Simulation summary

amorphous indium gallium zinc oxide with an atomic ratio of In:Ga:Zn = 4:2:3, O atom (bonded to 1 In and 2 Ga; 2.84 Å from the defect) at an O vacancy with one H 2.2 Å away (charge -1; as H on metal; the missing O was bonded to 1 In, 1 Ga and 2 Zn; the metals nearest to the vacant site are Zn at 1.4 Å, Ga at 1.5 Å, Zn at 2.0 Å, In at 2.4 Å and Zn at 3.4 Å)
functional: r²SCAN
remark: not checked against measurements; a learned potential made the glass; it may ionize in a larger cell; metals trap two of the electrons, and in HSE06 such forms are almost never as stable as charge +1; without the cell's charged background, about 0.2 eV higher per unit of positive charge; with the core hole its sign may differ
O 1s binding energy shift in the initial-state approximation, relative to the O mean in the pristine film: 0.38 eV
defect-induced initial-state shift in the O 1s binding energy of the same atom: 0.05 eV

amorphous In-Zn-O with In:Zn = 2:1, O atom (bonded to 3 In and 1 Zn; 3.73 Å from the defect) at an O vacancy holding one H (charge +1; as H on metal; the missing O was bonded to 2 In and 2 Zn; nearest metals Zn at 1.8 Å, Zn at 2.0 Å, In at 2.1 Å, In at 3.0 Å and In at 3.7 Å)
functional: r²SCAN
remark: not checked against measurements; a learned potential made the glass; includes a lasting rearrangement of the glass; without the cell's charged background, about 0.2 eV higher per unit of positive charge; with the core hole its sign may differ
O 1s binding energy shift in the initial-state approximation, relative to the O mean in the pristine film: -0.41 eV
defect-induced initial-state shift in the O 1s binding energy of the same atom: -0.07 eV

amorphous In-Ga-Zn oxide (In:Ga:Zn = 1:1:2), O atom (bonded to 2 In and 1 Ga; 2.98 Å from the defect) at an O vacancy holding one H (charge -1; as H on metal; the missing O was bonded to 2 In and 2 Zn; nearest metals Zn at 1.7 Å, Zn at 2.0 Å, In at 2.1 Å, In at 2.1 Å and In at 3.1 Å)
functional: r²SCAN
remark: not checked against measurements; a learned potential made the glass; it may ionize in a larger cell; metals trap two of the electrons, and in HSE06 such forms are almost never as stable as charge +1; without the cell's charged background, about 0.2 eV higher per unit of positive charge; with the core hole its sign may differ
O 1s binding energy shift in the initial-state approximation, relative to the O mean in the pristine film: 0.05 eV
defect-induced initial-state shift in the O 1s binding energy of the same atom: -0.16 eV

amorphous Ga-Zn-O with Ga:Zn = 1:1, O atom (bonded to 2 Ga and 1 Zn; 3.93 Å from the defect) at interstitial H (charge +1; as a hydroxyl; nearest metals Zn at 2.4 Å, Zn at 2.5 Å, Zn at 2.5 Å, Ga at 3.0 Å and Zn at 3.0 Å)
functional: r²SCAN
remark: not checked against measurements; a learned potential made the glass; without the cell's charged background, about 0.2 eV higher per unit of positive charge; with the core hole its sign may differ
O 1s binding energy shift in the initial-state approximation, relative to the O mean in the pristine film: 0.01 eV
defect-induced initial-state shift in the O 1s binding energy of the same atom: 0.15 eV

amorphous indium gallium zinc oxide with an atomic ratio of In:Ga:Zn = 2:1:2, O atom (bonded to 3 In and 1 Ga; 2.81 Å from the defect) at an O vacancy (charge 0; the missing O was bonded to 2 In, 1 Ga and 1 Zn; nearest metals Zn at 1.5 Å, Ga at 1.6 Å, In at 2.7 Å, In at 2.7 Å and Zn at 3.2 Å)
functional: r²SCAN
remark: not checked against measurements; a learned potential made the glass; with the core hole its sign may differ
O 1s binding energy shift in the initial-state approximation, relative to the O mean in the pristine film: -0.06 eV
defect-induced initial-state shift in the O 1s binding energy of the same atom: 0.15 eV

amorphous indium gallium zinc oxide with an atomic ratio of In:Ga:Zn = 1:3:6, O atom (bonded to 2 Ga and 1 Zn; to 2 Ga and 2 Zn without the defect; 2.72 Å from the defect) at an O vacancy (charge +2; the missing O was bonded to 2 Ga and 2 Zn; nearest metals Zn at 2.1 Å, Ga at 2.5 Å, Zn at 2.5 Å, Ga at 3.3 Å and Ga at 3.3 Å)
functional: r²SCAN
remark: not checked against measurements; a learned potential made the glass; includes a lasting rearrangement of the glass; without the cell's charged background, about 0.2 eV higher per unit of positive charge; with the core hole its sign may differ
O 1s binding energy shift in the initial-state approximation, relative to the O mean in the pristine film: 0.42 eV
defect-induced initial-state shift in the O 1s binding energy of the same atom: -0.41 eV

amorphous indium gallium zinc oxide with an atomic ratio of In:Ga:Zn = 3:2:1, O atom (bonded to 2 In and 1 Ga; 2.32 Å from the defect) at interstitial H (charge +1; as a hydroxyl; nearest metals In at 2.3 Å, In at 2.5 Å, In at 2.6 Å, Zn at 2.7 Å and In at 2.8 Å)
functional: r²SCAN
remark: not checked against measurements; a learned potential made the glass; without the cell's charged background, about 0.2 eV higher per unit of positive charge; with the core hole its sign may differ
O 1s binding energy shift in the initial-state approximation, relative to the O mean in the pristine film: 0.50 eV
defect-induced initial-state shift in the O 1s binding energy of the same atom: 0.10 eV

amorphous Ga-Zn-O with Ga:Zn = 2:1, O atom (bonded to 2 Ga and 1 Zn; 1.91 Å from the defect) at interstitial H (charge +1; as a hydroxyl; nearest metals Zn at 2.4 Å, Ga at 2.4 Å, Ga at 2.6 Å, Zn at 2.6 Å and Ga at 2.8 Å)
functional: r²SCAN
remark: not checked against measurements; a learned potential made the glass; includes a lasting rearrangement of the glass; without the cell's charged background, about 0.2 eV higher per unit of positive charge; with the core hole its sign may differ
O 1s binding energy shift in the initial-state approximation, relative to the O mean in the pristine film: 0.21 eV
defect-induced initial-state shift in the O 1s binding energy of the same atom: -0.05 eV

amorphous In-Ga oxide (In:Ga = 1:2), O atom (bonded to 3 Ga; 2.76 Å from the defect) at an O vacancy holding one H (charge -1; as H on metal; the missing O was bonded to 2 In and 2 Ga; nearest metals In at 1.8 Å, Ga at 2.0 Å, In at 2.1 Å, Ga at 2.5 Å and Ga at 3.7 Å)
functional: r²SCAN
remark: not checked against measurements; a learned potential made the glass; metals trap two of the electrons, and in HSE06 such forms are almost never as stable as charge +1; without the cell's charged background, about 0.2 eV higher per unit of positive charge; with the core hole its sign may differ
O 1s binding energy shift in the initial-state approximation, relative to the O mean in the pristine film: -0.09 eV
defect-induced initial-state shift in the O 1s binding energy of the same atom: 0.01 eV

amorphous In-Zn oxide (In:Zn = 1:1), O atom (bonded to 2 In and 2 Zn; 2.88 Å from the defect) at interstitial H (charge -1; as H on metal; nearest metals Zn at 1.7 Å, In at 1.9 Å, Zn at 2.9 Å, Zn at 3.3 Å and Zn at 3.4 Å)
functional: r²SCAN
remark: not checked against measurements; a learned potential made the glass; usually not the lowest form at this charge; includes a lasting rearrangement of the glass; without the cell's charged background, about 0.2 eV higher per unit of positive charge; with the core hole its sign may differ
O 1s binding energy shift in the initial-state approximation, relative to the O mean in the pristine film: 0.34 eV
defect-induced initial-state shift in the O 1s binding energy of the same atom: -0.10 eV

amorphous In-Ga-Zn oxide (In:Ga:Zn = 2:3:1), O atom (bonded to 2 In and 1 Ga; to 2 In and 2 Ga without the defect; 2.13 Å from the defect) at an O vacancy holding one H (charge +1; as H on metal; the missing O was bonded to 1 In, 1 Ga and 2 Zn; nearest metals Zn at 1.9 Å, Zn at 2.0 Å, Ga at 2.1 Å, In at 2.4 Å and In at 3.3 Å)
functional: r²SCAN
remark: not checked against measurements; a learned potential made the glass; without the cell's charged background, about 0.2 eV higher per unit of positive charge; with the core hole its sign may differ
O 1s binding energy shift in the initial-state approximation, relative to the O mean in the pristine film: 0.07 eV
defect-induced initial-state shift in the O 1s binding energy of the same atom: -0.23 eV

amorphous In-Ga-O with In:Ga = 2:1, O atom (bonded to 3 In and 1 Ga; 3.99 Å from the defect) (the lower in shift of 2 such) at interstitial H (charge -1; as H on metal; nearest metals Ga at 1.6 Å, In at 2.5 Å, In at 2.8 Å, In at 3.0 Å and Ga at 3.2 Å)
functional: r²SCAN
remark: not checked against measurements; a learned potential made the glass; usually not the lowest form at this charge; without the cell's charged background, about 0.2 eV higher per unit of positive charge; with the core hole its sign may differ
O 1s binding energy shift in the initial-state approximation, relative to the O mean in the pristine film: -0.58 eV
defect-induced initial-state shift in the O 1s binding energy of the same atom: -0.19 eV